DFT results

r²SCAN+rVV10 predicts that the (0001) surface of InGeTe3 (P-31m) has an ionization energy of 5.49 eV.
r²SCANh gives tetragonal AgGaO<sub>2</sub> (I-42d) a net spin moment of 0.00 μB/atom.
r2SCAN gives monoclinic CaYMnZrO<sub>6</sub> (22-3) (Cc) (remark: may be polar) a surface energy σ of 1.30 J/m2.
HSE06 predicts that B21C2 (C2/m) has a calculated band gap E<sub>g</sub> of 1.66 eV.
Experimentally, RuO2 (P42/mnm) has a work function of 4.8 eV. r2SCAN predicts that orthorhombic RuO<sub>2</sub> (001) (Pbcn) has a work function Φ of 5.41 eV.
r²SCAN+rVV10 gives orthorhombic Cu<sub>5</sub>Se<sub>3</sub> (Pmmn) a formation energy of -0.12 eV atom⁻¹.
r2SCAN gives trigonal Mo<sub>3</sub>CrFe<sub>6</sub>Ge<sub>2</sub> (P3m1) a cell volume per atom of 13.0 Å³/atom.
r²SCAN+rVV10 predicts that monoclinic Sc<sub>2</sub>SbTe<sub>3</sub> (C2/m) has a calculated band gap E<sub>g</sub> of 0.00 eV.
r²SCAN+rVV10 predicts that orthorhombic MgCr<sub>2</sub>ZrTe<sub>5</sub> (Pmn2<sub>1</sub>) has a mass per unit volume of 6.06 g/cc, an energy relative to competing phases of 39 meV/atom, an energy of cohesion of 3.81 eV atom⁻¹ and a DOS at the Fermi level of 0.38 per eV per atom.
diffusion Monte Carlo on cohesion (with LDA's fixed nodes, against r²SCAN+rVV10) gives tetragonal CaB<sub>2</sub>C<sub>2</sub> (I4/mcm) a ΔE<sub>coh</sub> (DMC − DFT) of -0.25 eV atom⁻¹.
r2SCAN predicts that tetragonal SrNi<sub>2</sub>N<sub>2</sub> (I4<sub>1</sub>/amd) has a calculated E<sub>g</sub>^dir of 0.15 eV and a calculated energy gap including spin-orbit interaction of 0.15 eV.
r²SCAN+rVV10 predicts that monoclinic ScAs<sub>3</sub>Se<sub>6</sub> (C2/m) has a formation energy of -0.58 eV atom⁻¹.
r²SCAN+U predicts that Ca2Cu3Mn3Tc8O24 (P-4m2) has a cell volume per atom of 10.8 Å³/atom.
r²SCAN+rVV10 predicts that monoclinic BBi (C2/m) has a mass per unit volume of 8.38 g/cc, an energy relative to competing phases of 63 meV/atom, an energy of cohesion of 4.36 eV atom⁻¹ and a DOS at the Fermi level of 0.13 per eV per atom.
r²SCAN+U gives Sr4Ni2O7 (C2/m) a cell volume per atom of 13.8 Å³/atom.
r2SCAN gives cubic Tm<sub>3</sub>ScS<sub>6</sub> (Ia-3) a mass per unit volume of 5.24 g/cc and an energy relative to competing phases of 13 meV/atom.